Computed values

Within PET-OMAD-S (machine-learned potential), FeSi-type RuSi (P213) is found to have a polycrystalline longitudinal sound velocity of 6.240 km/s, a transverse wave speed c_T in a polycrystalline solid of 3.301 km/s and a Debye temperature (elastic) of 468.7 K.

Na3Ag3P2 (Pmmm, orthorhombic) was studied in DFT-PBEsol, where its mean atomic volume equals 24.5 Å³/atom.

Within DFT-PBEsol, TaWCo6 (P4/mmm) (-3.6% uniaxial strain along [110]) is found to have a near-Fermi-level density of states (DOS, window half-width ≈ 0.2 eV) of 0.985 states/eV per atom and a maximum local spin moment of 0.000 μB.

Within PBEsol0, příbramite (CuSbSe2) (Pnma) (-1.2% biaxial strain in the (010) plane) is found to have a calculated electronic band gap of 1.91 eV. When unstrained CuSbSe2 (Pnma) is measured, the optical gap is 1.05 eV.

Ge2Bi2STe4 (Cm, monoclinic) was studied in SevenNet-l3i5 (machine-learned potential), where its mean atomic volume equals 33.6 Å³/atom.

SrB2VO6 (R-3, rhombohedral) was studied in PBE+U, where its mean atomic volume equals 11.5 Å³/atom.

CdZn4S5 (R3m) was studied in PET-OMAD-S (machine-learned potential), where its elastic stiffness c44 equals 24.50 GPa, its Poisson's ratio (Hill) equals 0.320, its polycrystalline longitudinal sound velocity equals 5.012 km/s, its transverse wave speed c_T in a polycrystalline solid equals 2.577 km/s and its Debye temperature (elastic) equals 315.2 K.

Within DFT-PBEsol, an atomically thin sheet of TiSSe is found to have a calculated lowest direct bandgap of 0.775 eV.